Calculated properties

At the r2SCAN+rVV10 with HSE06 band edges level, the BaBiO₃(101̄) [C2/m]/Ba₂BiSbO₆(101̄4) [R3̄] heterojunction shows a valence-band offset (BaBiO₃ minus Ba₂BiSbO₆) of 0.403 eV and a conduction-band offset (BaBiO₃ minus Ba₂BiSbO₆) of -1.71 eV.
According to r2SCAN+rVV10, TeO₂(101) [P4₁2₁2] on top of GeTe(100) [Fm3̄m] has a work of separation (WoS) of 0.416 J/m^2, a shortest nearest-neighbour distance across the interface of 1.93 Å and an interface dipole potential of -0.519 eV.
At the DFT (r2SCAN) level, the In₂AsP(110)–Y₃Si₅ interface shows an interfacial energy per unit area (γ_int) of -0.171 J/m^2.
At the r2SCAN+rVV10 with HSE06 band edges level, the CdBr₂(0001) [P6₃mc] [4H polytype]/Al₂O₃(0001) [R3̄c] heterojunction shows a valence-band offset (CdBr₂ minus Al₂O₃) of -0.792 eV and a conduction-band offset (CdBr₂ minus Al₂O₃) of -5.10 eV.
According to r2SCAN+rVV10 with HSE06 band edges, Fm-3m CaO(100) on Pa-3 FeS2(100) has a valence-band offset (CaO minus FeS₂) of 0.574 eV and a conduction-band offset (CaO minus FeS₂) of 3.65 eV.
According to a dielectric-dependent hybrid+SOC, AgNbO3/CaHfO3 on AgNbO3(001) (remark: this method failed a lab check: barrier for electrons) has a conduction-band offset (CaHfO₃ minus AgNbO₃) of 3.29 eV.
According to r2SCAN+rVV10 with HSE06 band edges, the BaSe(100) [Fm3̄m]/GeS(001) [Pnma] heterojunction has a valence-band offset (BaSe minus GeS) of -0.498 eV and a conduction-band offset (BaSe minus GeS) of 0.481 eV.
According to DFT (r2SCAN), Ca₄SbTe₃ (Pm3̄m, cubic) has a volume of 32.5 A^3/atom.
At the r2SCAN+rVV10 with HSE06 band edges level, Cmcm CaSO4(100) on P42/nmc ZrO2(101) shows a valence-band offset (CaSO₄ minus ZrO₂) of -0.395 eV and a conduction-band offset (CaSO₄ minus ZrO₂) of 2.13 eV.
At the DFT (r2SCAN) level, Al₂Zr₆O(110) (Fm3̄m, cubic) shows a surface energy per unit area of 1.89 J/m^2.
At the DFT (r2SCAN) level, Ga₃Hf₄Lu₂C₃ (Cmcm, orthorhombic) shows a ΔEf of -0.81 eV atom⁻¹.
According to r2SCAN+rVV10, the SiH homobilayer has a reversible work of separation per unit interface area of 0.127 J/m^2, a shear stiffness per unit area of 16.0 GPa/nm and an interlayer gap measured between outermost atom centers of 1.34 Å.